Calculated properties

Calculations on Na2S2O6·2H2O [Pnma, No. 62] with r2SCAN yield an elastic stiffness C11 of 41.9 GPa, an elastic stiffness C12 of 14.5 GPa, an elastic stiffness C13 of 15.8 GPa, an elastic stiffness C22 of 43.7 GPa, an elastic stiffness C23 of 22.9 GPa and an elastic stiffness C33 of 46.2 GPa. With r²SCAN+U, we obtain for BaLaMnO4 [I4mm, No. 107] an elastic stiffness C11 of 217 GPa, an elastic stiffness C12 of 66.3 GPa, an elastic stiffness C13 of 104 GPa, an elastic stiffness C33 of 118 GPa, an elastic stiffness C44 of 70.4 GPa and an elastic stiffness C66 of 74.7 GPa. Calculations on Y2Zn7Al [P-4m2, No. 115] with r2SCAN yield an elastic stiffness C11 of 122 GPa, an elastic stiffness C12 of 57.4 GPa, an elastic stiffness C13 of 75.1 GPa, an elastic stiffness C33 of 114 GPa, an elastic stiffness C44 of 52.1 GPa and an elastic stiffness C66 of 45.1 GPa. Calculations on TiVO4 [C2/m, No. 12] with r²SCAN+U yield an elastic stiffness C46 of -4.7 GPa. With r2SCAN, we obtain for Y3Ag2Zn4 [C2/m, No. 12] an elastic stiffness C44 of 31.9 GPa, an elastic stiffness C55 of 27.2 GPa, an elastic stiffness C66 of 33.1 GPa, an elastic stiffness C15 of -14.8 GPa, an elastic stiffness C25 of -5.9 GPa and an elastic stiffness C35 of -15.3 GPa. With r2SCAN, we obtain for ordered Mg0.25Zn0.75Ni [P4/mmm, No. 123] an elastic stiffness C11 of 229 GPa, an elastic stiffness C12 of 82.8 GPa, an elastic stiffness C13 of 134 GPa, an elastic stiffness C33 of 168 GPa, an elastic stiffness C44 of 112 GPa and an elastic stiffness C66 of 75.9 GPa. With r2SCAN, we obtain for Ba2Yb(BO3)2Cl [P21/m] an elastic stiffness C44 of 29.2 GPa, an elastic stiffness C55 of 27.7 GPa, an elastic stiffness C66 of 42.5 GPa, an elastic stiffness C15 of -12.3 GPa, an elastic stiffness C25 of -9.6 GPa and an elastic stiffness C35 of -7.5 GPa. Calculations on Ag2CdSiO4 [I-4, No. 82] with r2SCAN yield an elastic stiffness C16 of 0.9 GPa. Calculations on ordered PdIn0.2Al0.8 [P4/mmm, No. 123] with r2SCAN yield an elastic stiffness C11 of 204 GPa, an elastic stiffness C12 of 140 GPa, an elastic stiffness C13 of 135 GPa, an elastic stiffness C33 of 202 GPa, an elastic stiffness C44 of 72.7 GPa and an elastic stiffness C66 of 78.1 GPa. Calculations on Tl3Sr2UTe6 [C2/m] with r²SCAN+rVV10 yield an elastic stiffness C44 of 22.4 GPa, an elastic stiffness C55 of 23.6 GPa, an elastic stiffness C66 of 16.2 GPa, an elastic stiffness C15 of -8.9 GPa, an elastic stiffness C25 of 9.7 GPa and an elastic stiffness C35 of 0.4 GPa. With r2SCAN, we obtain for Ti4ZnAl5 [P4/m, No. 83] an elastic stiffness C16 of -7.1 GPa. Calculations on LiCaI3 [P21/m, No. 11] with r²SCAN+rVV10 yield an elastic stiffness C46 of 1.2 GPa. With r2SCAN, we obtain for MgRhPt6 [P4/mmm, No. 123] an elastic stiffness C11 of 371 GPa, an elastic stiffness C12 of 140 GPa, an elastic stiffness C13 of 183 GPa, an elastic stiffness C33 of 315 GPa, an elastic stiffness C44 of 100 GPa and an elastic stiffness C66 of 62.3 GPa. With r²SCAN+U, we obtain for Mn2VSbO6 [P21/c] an elastic stiffness C11 of 302 GPa, an elastic stiffness C12 of 146 GPa, an elastic stiffness C13 of 119 GPa, an elastic stiffness C22 of 347 GPa, an elastic stiffness C23 of 128 GPa and an elastic stiffness C33 of 267 GPa. Calculations on CoZn4 [I4/m, No. 87] with r2SCAN yield an elastic stiffness C16 of 0.3 GPa. With r2SCAN, we obtain for ordered Mo2Ga0.5Al0.5C [P-6m2, No. 187] an elastic stiffness C11 of 326 GPa, an elastic stiffness C12 of 96.5 GPa, an elastic stiffness C13 of 164 GPa, an elastic stiffness C33 of 341 GPa and an elastic stiffness C44 of 143 GPa. With r2SCAN, we obtain for Zn2GeF6 [P-31m, No. 162] an elastic stiffness C11 of 137 GPa, an elastic stiffness C12 of 83.2 GPa, an elastic stiffness C13 of 70.3 GPa, an elastic stiffness C33 of 86.2 GPa, an elastic stiffness C44 of 33.9 GPa and an elastic stiffness C15 of -7.9 GPa. Calculations on SrNiZn [P-6m2] with r2SCAN yield an elastic stiffness C11 of 93.9 GPa, an elastic stiffness C12 of 54.5 GPa, an elastic stiffness C13 of 33.5 GPa, an elastic stiffness C33 of 66.6 GPa and an elastic stiffness C44 of 26.3 GPa. With r2SCAN, we obtain for CuGe12Si16P3 [P1] an elastic stiffness C44 of 57.8 GPa, an elastic stiffness C55 of 65.5 GPa, an elastic stiffness C66 of 56.7 GPa, an elastic stiffness C14 of -1.9 GPa, an elastic stiffness C15 of -2.7 GPa and an elastic stiffness C16 of -13.2 GPa. With r²SCAN+rVV10, we obtain for Y6Bi2Sb3Te [C2/m] an elastic stiffness C11 of 149 GPa, an elastic stiffness C12 of 20.3 GPa, an elastic stiffness C13 of 24.4 GPa, an elastic stiffness C22 of 116 GPa, an elastic stiffness C23 of 58.0 GPa and an elastic stiffness C33 of 111 GPa. Calculations on Li2VF5 [C2/c, No. 15] with r²SCAN+U yield an elastic stiffness C44 of 31.0 GPa, an elastic stiffness C55 of 33.4 GPa, an elastic stiffness C66 of 27.1 GPa, an elastic stiffness C15 of 5.2 GPa, an elastic stiffness C25 of 4.2 GPa and an elastic stiffness C35 of -14.6 GPa. Calculations on Ta3WB4 [Pm, No. 6] with r2SCAN yield an elastic stiffness C46 of -1.9 GPa. Calculations on C14H18O3 [P1, No. 1] with r²SCAN+rVV10 yield an elastic stiffness C24 of -0.4 GPa, an elastic stiffness C25 of 1.9 GPa, an elastic stiffness C26 of -0.2 GPa, an elastic stiffness C34 of -0.2 GPa, an elastic stiffness C35 of 0.1 GPa and an elastic stiffness C36 of 0.8 GPa. Calculations on glaserite-type K3TmV2O8 with r2SCAN yield an elastic stiffness C11 of 125 GPa, an elastic stiffness C12 of 33.1 GPa, an elastic stiffness C13 of 19.0 GPa, an elastic stiffness C33 of 84.2 GPa, an elastic stiffness C44 of 16.1 GPa and an elastic stiffness C14 of -6.7 GPa.